## CuZr₂Ge₄(001) surface (#63), 3.8 Å film
DFT (PBEsol) results
work function Φ: 4.5 eV

## Pd₂NbZr₃(101) surface (#123), 12.7 Å film
r²SCAN+D3(BJ) results
work function Φ: 3.9 eV

## InAu₅Y₄(110) surface (#123), 7.5 Å film
HSE03 results
work function Φ: 3.4 eV

## Cu₂NiTi(010) surface (#11), 5.6 Å film
HSE06 hybrid DFT results
work function Φ: 3.9 eV

## AuYSi, (001) film, about 12 Å thick (on the ordered crystal's own axes), with La for the outermost Y
DFT (PBEsol) results
work function Φ: 2.6 eV

## CuAg₉(110) surface (#123), 6.1 Å film
HSE06 hybrid DFT results
work function Φ: 4.2 eV

## RuCr₂V₃(110) surface (#123), 6.2 Å film
HSE06 hybrid DFT results
work function Φ: 4.8 eV

## L10 NiCo(110) surface, 10.3 Å film
DFT (PBEsol) results
work function Φ: 4.9 eV

## Zn₉Hf₂Sc(100) surface (#12), 4.2 Å film
DFT-LDA results
work function Φ: 3.9 eV

## GaFe₂Ti₃(101) surface (#123), 8.3 Å film
r²SCAN+rVV10 results
work function Φ: 3.8 eV

## Zr₄CN₃(110) surface (#123), 4.6 Å film
r²SCAN+D3(BJ) results
work function Φ: 2.5 eV

## InCu₂Sc₂(100) surface (#127), 7.1 Å film
HSE06 hybrid DFT results
work function Φ: 3.5 eV

## β-diniobium carbide(10-10) surface, 15.6 Å film
DFT (PBEsol) results
work function Φ: 3.7 eV

## Ir₄RuY₅(110) surface (#123), 4.8 Å film
r2SCAN meta-GGA results
work function Φ: 3.2 eV

## BaSi2, (010) film, about 8 Å thick, with Ca for the outermost Ba
DFT (PBEsol) results
work function Φ: 3.7 eV

## In₂Y₃Sr(110) surface (#26), 14.0 Å film
r2SCAN meta-GGA results
work function Φ: 3.4 eV

## AlZnCa(100) surface (#44), 4.5 Å film
HSE06 hybrid DFT results
remark: doubtful
work function Φ: 3.3 eV

## Mo₆NbTa₅(001) surface (#71), 6.8 Å film
r2SCAN meta-GGA results
work function Φ: 4.7 eV

## Zn₅La₄Ca(110) surface (#123), 10.4 Å film
r²SCAN+SOC results
work function Φ: 2.9 eV

## MoTa₄, (001) film, about 8 Å thick ({100} on the underlying cubic axes), with Zr for the outermost Ta
DFT (PBEsol) results
remark: doubtful
work function Φ: 3.7 eV

## AuV₅(100) surface (#65), 6.5 Å film
r²SCAN+SOC results
work function Φ: 4.9 eV

## CoRhSrSi₂(100) surface (#119), 4.0 Å film
BLYP results
work function Φ: 3.0 eV

## NiMoP(010) surface (#62), 10.9 Å film
r2SCAN meta-GGA results
work function Φ: 4.6 eV

## Pd₈Mg(100) surface (#139), 16.5 Å film
HSE06 hybrid DFT results
work function Φ: 4.7 eV